Calculated properties

- RaAs2O6 in C2: r2SCAN+rVV10 calculated density 5.72 g/cm^3, energy relative to the most stable decomposition products 109 meV per atom, cohesive energy (E_coh) 4.59 eV atom⁻¹
- FeCrO3 in R3c, temperature: 300: Boltzmann equation in PET-OMat, on a structure that the potential relaxed and DFT didn't MLIP-BTE average phonon linewidth normalized by frequency at 300 K 1.05 %, coherence fraction κ_C/κ_L at 300 K (MLIP, BTE) 1.50 %, fractional four-phonon scattering rate Γ_4/Γ_tot of heat-carrying phonons at 300 K from the Boltzmann transport equation (BTE) using an ML interatomic potential 3.4 %, phonon MFP at 50% of cumulative κ_L at 300 K from the Boltzmann transport equation with an MLIP 57.5 nm
- Cr2Y2O7 in I41/a: r2SCAN+U maximum atomic magnetic moment μ_max 1.76 μB, magnetization 0.38 T, ferromagnetic stabilization energy relative to the lowest competing magnetic order 17 meV per magnetic atom
- Cu3Se4 in P-3m1: r2SCAN+rVV10 magnetic moment 0.00 μ_B/atom
- Ru4Co2V2Ta3TiCaSb7 in R3m: HSE06 hybrid DFT computed minimum direct band gap 1.06 eV
- NaZn13 in Fm-3c: r2SCAN meta-GGA formation energy -0.09 eV atom⁻¹
- GaZn3Cu2 in P-3m1: G₀W₀@r2SCAN G0W0 quasiparticle lifetime of electrons 2 eV above the Fermi level 16.7 fs, G0W0 electron inelastic scattering length at 2 eV 23.6 nm, G0W0 electron inelastic scattering length at 5 eV 5.3 nm, inelastic lifetime τ of 2 eV holes in the G0W0 approximation 22.0 fs, hole λ_inel (2 eV, G₀W₀) 24.1 nm
- Al3GaLiP3S2 in Cmc21: r2SCANh (remark: without LO-TO splitting) highest optical phonon frequency at Γ 490 cm^-1
- ErGa in Cmcm: r2SCAN+rVV10 bulk modulus B_0 79 GPa
- AlAu2FeO4 in C2/m: r2SCAN+U calculated density 9.51 g/cm^3, energy relative to the most stable decomposition products 29 meV per atom
- Ga2ZnIr in P42nm, temperature: 300: derived from AMSET without the carriers' screening of phonons (r2SCAN's bands fitted to HSE06's, with spin-orbit coupling), and from the phonons' Boltzmann equation (r2SCAN) peak p-type ZT at 600 K with the lattice thermal conductivity scaled from 300 K 0.45
- TiTl5F9 in Pmc21: r2SCAN meta-GGA electronic dielectric constant 3.39, lowest optical phonon frequency at Γ 20 cm^-1, wavenumber of the highest vibrational mode at the Brillouin zone center with TO–LO splitting 606 cm^-1, mean polar phonon frequency 55 cm^-1